Computed values

ScGa2BN4 in P3m1 by DFT (PBE) → conduction-band effective mass 0.76 m_e
TiSnS4 in P3m1, keeping the SnGeS4 lattice by DFT (PBE) → conduction-band effective mass 0.86 m_e
zinc metasilicate in Pnma by r2SCAN meta-GGA → conduction-band effective mass 0.33 m_e
Cd5ZnS5Se in P2, +1.5% uniaxial strain along [001] by DFT (PBEsol) → conduction-band effective mass 0.11 m_e
HfGe2SiO8 in Pmmm, keeping the HfSn2SiO8 lattice by r2SCAN meta-GGA → conduction-band effective mass 0.23 m_e
Ba3Si6N2O12 in P-3, +2% strain along the [1-100] axis, no transverse cell relaxation by r2SCAN meta-GGA → conduction-band effective mass 0.50 m_e
AlGa2ScN4 in P3m1, under biaxial strain of +2.4% in the (0001) plane by DFT (PBE) → conduction-band effective mass 0.22 m_e
gallium orthotantalate in C2 by DFT-LDA → conduction-band effective mass 0.78 m_e